HSE06 on r2SCAN geometries predicts that a Ga atom (bonded to 6 O; 3.51 Å from the defect) at an O vacancy holding one H (charge +1; as H on metal; the missing O was bonded to 2 In and 2 Zn; nearest metals Zn at 1.8 Å, Zn at 1.8 Å, In at 2.6 Å, In at 2.7 Å and Ga at 2.8 Å) in amorphous phase of InGaZnO₄ (270 K/ps quench) (remark: such values missed their lab check; a learned potential made the glass; the sign means little, as η is near 1) has a ⁷¹Ga NMR quadrupolar coupling parameter C_Q of 8.8 MHz.